Calculated properties

Task: estimate the HSE result for an O vacancy with 2 F atoms added near the interface between orthorhombic Hf0.5Zr0.5O2(100) and amorphous Al2O3 (0.0 Å into the amorphous Al2O3 from interface 1) (remark: one site in one model; shallow levels aren't counted; includes a wider rearrangement of the stack).
Answer: stable charge with the Fermi level at the VBM of orthorhombic Hf0.5Zr0.5O2 2 e and stable charge with the Fermi level at the CBM of orthorhombic Hf0.5Zr0.5O2 -2 e

Task: estimate the HISS result for V_O + N near the interface of o-Hf0.5Zr0.5O2(100) on amorphous SiO2 (0.3 Å into the orthorhombic Hf0.5Zr0.5O2 from interface 1) (remark: one site in one model; shallow levels aren't counted; the passivant doesn't stay bonded at the defect; includes a wider rearrangement of the stack; a more oxidized form may be more stable; its depth differs with its charge).
Answer: stable charge with the Fermi level at the VBM of orthorhombic Hf0.5Zr0.5O2 5 e